Simulation summary

[HISS] Ba3LaAg4 in P4/mmm, (110) surface, 5.6 Å film (remark: doubtful: it includes the strain energy of another functional's geometry): specific surface energy = 0.4 J m⁻²